DFT results

We ran r2SCANh on Sc3InN4 (space group I4/mmm, no. 139) and found that its calculated band gap is 1.57 eV.

When SnWS4 (space group R3m) is calculated with r2SCAN+rVV10 (remark: doubtful: the gap is so narrow that the bands may be crossed or inverted), the calculated band gap is 0.10 eV.

When CaAg2S2 (space group I41/amd, no. 141) (on the lattice of SrAg2S2) is calculated with DFT-HSE06, the calculated band gap is 2.95 eV.

We ran DFT-HSE06 on B2NP (space group I-42d) (-1% uniaxial strain along [100]) and found that its calculated band gap is 3.24 eV.

When TiV5Sn2 (space group P-4m2, no. 115) is calculated with DFT-PBEsol, the calculated band gap is 0.00 eV.

When γ-Ge3N4 (space group Fd-3m, no. 227) (at 5 GPa) is calculated with B1WC, the calculated band gap is 3.43 eV.

When SrCa2Zn2P4 (space group C2/m) is calculated with DFT-PBEsol, the calculated band gap is 0.00 eV.

We ran B3PW91 on Y3Sc2InN6 (space group Cmmm, no. 65) and found that its calculated band gap is 1.84 eV.

We ran r2SCAN+SOC on alpha-PbO (space group P4/nmm, no. 129) and found that its calculated band gap is 1.48 eV. Measurements on it find a band gap of 1.9 eV (litharge (α, tetragonal)).

We ran HISS+SOC on CaAuLiGe2 (space group I-4m2, no. 119) and found that its calculated band gap is 0.00 eV.

We ran evGW@r2SCAN on AlTaO4 (space group I41/a, no. 88) and found that its calculated band gap is 6.03 eV.

When L12 Fe3Ga (space group Pm-3m, no. 221) (+3% shear strain between [001] and [110]) is calculated with DFT-r2SCAN, the calculated band gap is 0.00 eV.

We ran DFT (LDA) on Pt2AlGa (space group P4/mmm) and found that its calculated band gap is 0.00 eV.

When δ′-Ti2N is calculated with SOGGA11, the calculated band gap is 0.00 eV.

We ran DFT-PBEsol on K2BaMo2O8 (space group R-3m) (+2% uniaxial strain along [1-100]) and found that its calculated band gap is 4.44 eV.

When Ag5Sn (space group C2, no. 5) is calculated with vdW-DF3-opt2, the calculated band gap is 0.00 eV.